indium monobromide in I4_1/amd, no. 141 by r2SCAN+rVV10 => electron effective mass m* 0.28 m0
Zn2GeSiAs4 in I-4, no. 82 by r2SCAN+rVV10 => electron effective mass m* 0.20 m0
InTeI in Pca21 by r²SCAN => electron effective mass m* 0.61 m0
Li10Hf2MoN8 in C2/m, no. 12 by r²SCAN => electron effective mass m* 1.16 m0
Tl2YSbS4 in R-3m, no. 166 by r²SCAN => electron effective mass m* 0.29 m0
TeI2 in C2/m by r2SCAN+rVV10 => electron effective mass m* 0.41 m0
ZnAlSbSe in Pmn21 by r2SCAN+rVV10 => electron effective mass m* 0.14 m0
Te2IBr in C2/m, no. 12 by r²SCAN => electron effective mass m* 0.31 m0